DFT results

SrSnO3 (Imma), Sr migration by the vacancy mechanism, charge: 2, path: the easiest
functional: r2SCAN on a learned potential's paths
barrier height for migration: 3.46 eV

Zn17La2(11-20) surface (R-3m, #166), terminated by 2 Zn, with Zn beneath
functional: r2SCAN meta-GGA
electron work function: 4.14 eV

LaPd4Sb (Cmmm), (110) surface, ending in half a plane of PdSb over Pd
functional: r2SCAN meta-GGA
electron work function: 4.70 eV

SiAs4Se8 (F-43m, #216), tin-for-arsenic substitution
functional: r2SCAN+rVV10 with HSE06 band edges
no. of unpaired electrons for defect charge +1: 0.00
no. of unpaired electrons for defect charge 0: 1
no. of unpaired electrons for defect charge -1: 0.00

Hf2Y2O5Se2 (I4/mmm, #139), vacant yttrium site, growth conditions giving the lowest defect formation energy
functional: r2SCAN with HSE06 band edges
energy of formation for net charge +1 with the electron chemical potential at the VBM: 2.14 eV
energy of formation for net charge -2 with the electron chemical potential at the VBM: 4.00 eV
energy of formation for net charge -3 with the electron chemical potential at the VBM: 4.88 eV

chalcopyrite CdSnP2 (I-42d), Al on Sn's site
functional: HSE06 hybrid DFT
remark: further charges may be stable
acceptor ionization energy (0/-): 0.03 eV
(0/-) acceptor level below the conduction band: 1.17 eV

PtZnBa3O6 (R-3c, #167), vacant oxygen site
functional: r2SCAN with HSE06 band edges
remark: further charges may be stable
(2+/+) double donor level above the valence band: 0.53 eV
(2+/+) double donor level below the conduction band: 3.78 eV
(+/0) donor level above the valence band: 1.35 eV
donor ionization energy (+/0): 2.96 eV

Zr3Y4O12 (P-1, #2), cobalt-for-zirconium substitution, crystallographic site 1a located at 0, 0, 0
functional: r2SCAN with HSE06 band edges
remark: further charges may be stable
(-/2-) double acceptor level above the valence band: 3.14 eV
(-/2-) double acceptor level below the conduction band: 2.69 eV
(2-/3-) triple acceptor level above the valence band: 5.52 eV
(2-/3-) triple acceptor level below the conduction band: 0.30 eV

TeSO5(010) surface (P-1, #2), terminated by half a layer of O, with half a layer of O, half a layer of O and O beneath, from the bulk band edges
functional: r2SCAN+rVV10
ionization energy: 8.57 eV

barium hexafluorostannate (R-3, #148), antimony-for-tin substitution
functional: HSE06 hybrid DFT
(+/-) transition level above the valence band: 5.67 eV
(+/-) transition level below the conduction band: 2.18 eV

ε-copper(I) antimonide(011) surface (Pmmn, #59), Sb-terminated, with Cu beneath
functional: r2SCAN meta-GGA
outward relaxation of surface Sb atoms relative to the slab center: 0.09 Å

scandium(III) selenite (P63/m, #176), vacant oxygen site, 12i site at (0.17, 0.75, 0.58)
functional: DD-RSH-CAM
remark: further charges may be stable
(2+/+) double donor level above the valence band: 2.68 eV
(2+/+) double donor level below the conduction band: 5.31 eV
(+/0) donor level above the valence band: 3.55 eV
donor ionization energy (+/0): 4.44 eV

Cu2SiSeS2 (Imm2, #44), self-trapped hole polaron
functional: r2SCAN meta-GGA
remark: no self-trapped carrier was found
E_trap: 0.00 eV

titanium(IV) oxide (I41/amd, #141), interstitial vanadium diffusion, anatase, charge state +5
functional: HSE06 hybrid DFT
ΔEm for 3D migration: 1.85 eV

BiNbO4 (C2/c), (11-1) surface, ending in O (out of BiO) over Bi (out of BiO) and O
functional: r2SCAN meta-GGA
direction-averaged surface stress (tensile positive): -0.6 N/m

WVO4 (Cmmm, #65)
functional: r2SCAN+U
cell volume per atom: 10.9 Å³ per atom